According to DFT (PBE), the (110) face of CsKMnH6 (F-43m) (d_slab = 9.0 Å) has a net magnetization of 0.3 μ_B/atom. According to DFT (LDA), MgCdZn4O6 (P3) (remark: doubtful: it includes the strain energy of another functional's geometry) has an enthalpy of mixing ΔH_mix from the P31m end members MgZn2O3 and CdZn2O3 of -6.182 meV atom⁻¹. At the B3LYP level, AlIn2Ga2P3As2 (Cm) shows a calculated bandgap of 1.7 eV. According to DFT (PBEsol), a neutral Ag-on-Au antisite in AgAuO (Cmme) (24-atom cell, from the pure elements) has a formation energy of -0.1 eV. At the DFT (r2SCAN) level, the point defect Sb(Ge) (site 2 of 6) in ordered Sn0.25Ge0.375Si0.375 (P1) (1 of 12 replaced) (remark: doubtful: it includes the strain energy of another functional's geometry) shows a substitutional energy of 0.7 eV. At the DFT (PBEsol) level, the (100) face of MnP-type RuP (d_slab = 8.2 Å) shows a mean NN distance of 2.312 angstrom, a separation of the film's two opposite outermost atomic planes of 7.335 angstrom and a minimum interatomic distance of 2.276 angstrom. At the LAK level, the point defect Si(i)⁰ in ordered Ge1.5Si1.5N4 (R3) (pure-element reservoirs, 28-atom supercell) (remark: doubtful: it includes the strain energy of another functional's geometry) shows a formation energy of 8.4 eV. According to WC, the (100) face of alpha-LiSiNO (d_slab = 10.4 Å) (remark: doubtful: it includes the strain energy of another functional's geometry) has a surface energy of 1.8 J/m2. According to DFT (PBE), Be3ZnO4 (Amm2) has a V/N of 9 A^3/atom. At the DFT (r2SCAN) level, the point defect V(C)⁰ in WMoCSi (P3m1) (36-atom supercell) shows a DOS near E_F (about ±0.4 eV) of 0.470 states/eV per atom. According to PET-OMat-S (machine-learned potential), CsRb2Ga9 (I-4m2) has a V/N of 26 A^3/atom. At the DFT (LDA) level, the point defect V(O)⁰ in cubic BaTiO3 (Pm-3m) (40-atom supercell) shows a mean outward relaxation of the nearest neighbours around the defect of 0.117 angstrom and a greatest distance moved by any host atom of 0.117 angstrom. At the PBE+D3(BJ) level, CdSnO3 (C2/m) (remark: doubtful: it includes the strain energy of another functional's geometry) shows an E_form of -1.4 eV atom⁻¹. At the DFT (PBE) level, the (0001) face of hexagonal NbSi2 (d_slab = 4.4 Å) (remark: doubtful: it includes the strain energy of another functional's geometry) shows a surface energy of 2.1 J/m2. According to DFT (PBEsol), W substituting for Zr (site 3 of 3) in Zr5Al2C3 (C2/m) (1 in 15) has a length of lattice vector a of 5.688 angstrom, a cell parameter along the b axis of 3.283 angstrom, a c lattice constant of 17.04 angstrom, a doped-site bond distance d_avg, averaged over the 3 nearest neighbours of 2.128 angstrom and a relative change in volume per atom of -2.290 %. According to DFT (PBE), the (110) surface of YCu (Pm-3m) (12.3 Å film) has a surface energy of 1.1 J/m2. At the DFT (PBEsol) level, the (11-20) face of Ba2OS (R-3m) (d_slab = 8.3 Å) shows an IP of 3.8 eV. At the DFT (r2SCAN) level, the (001) surface of SrSi2 (P4332) (4.9 Å film) shows a vacuum work function of 3.3 eV. At the PET-MAD-S 1.6+D3(BJ) (machine-learned potential) level, TiSn2S6 (C2/m) shows a lowest optical phonon frequency at Γ (imaginary shown as negative) of 14.80 cm⁻¹. According to DFT (r2SCAN), ordered Sc0.5Al0.5N (R3m) has a calculated bandgap of 3.4 eV. At the DFT (LDA) level, the point defect As(Se) (site 3 of 3) in ordered WS0.5Se1.5 (P3m1) (8.33% As doping) (remark: doubtful) shows a total magnetic moment per cell of 0.171 Bohr magnetons and a max. atomic spin moment m_s of 0.018 Bohr magnetons. According to DFT (PBE), the point defect O(i)⁰ in K5RbS6 (Amm2) (pure-element reservoirs, 36-atom supercell) has a formation energy of -1.4 eV. At the PET-OMat-S (machine-learned potential) level, the (010) face of ordered Zr0.5Ti0.5O2 (P21/m) (d_slab = 3.6 Å) shows a surface energy of 0.5 J/m2. According to DFT (LDA), Ge3Sn2SiN8 (C2) (remark: doubtful) has a hole eff. mass (directional harmonic avg.) of 1.465 m_0. According to DFT (PBEsol), CoPd3Ag5Sn3 (P3m1) (remark: doubtful: the cell and its end members may not have kept one structure) has an enthalpy of mixing ΔH_mix from the P3m1 end members Co4Ag5Sn3 and Pd4Ag5Sn3 of 19.96 meV atom⁻¹. According to PBE+D3(BJ), a neutral Zr-on-Se antisite (site 2 of 3) in HfZrSSe3 (P3m1) (24-atom cell) has a mean outward relaxation of the nearest neighbours around the defect of -0.043 angstrom and a greatest distance moved by any host atom of 0.134 angstrom. At the DFT (PBE) level, the point defect Pd(Zn)⁰ in PdZnAl4 (I222) (24-atom simulation cell, -1.2% equibiaxial strain parallel to (100)) shows a mean outward relaxation of the nearest neighbours around the defect of -0.030 angstrom and a greatest distance moved by any host atom of 0.110 angstrom. According to PET-OMAD-S (machine-learned potential), the (110) face of zincblende CuI (d_slab = 6.3 Å) has a surface energy of 0.1 J/m2. At the DFT (r2SCAN) level, Al3NPAs (P3m1) shows a length of lattice vector a of 3.661 angstrom, a c lattice constant of 9.079 angstrom, a D_calc of 3.165 g/cm3, a mean NN distance of 2.147 angstrom and a minimum interatomic distance of 1.885 angstrom. According to DFT (PBE), the (100) surface of Ti2SiGe3 (C2) (4.3 Å film) has a DOS near E_F (about ±0.2 eV) of 0.803 states/eV per atom. At the PBE0@PBE level, GeSi2O6 (C2) shows a calculated max. energy gap near E_F of 7.600 eV and a calculated E_LUMO − E_HOMO of 7.600 eV. At the DFT (r2SCAN) level, the (010) surface of Ge2BiSbTe5 (Cm) (12.1 Å film) shows an E_vac − E_CBM of 4.0 eV.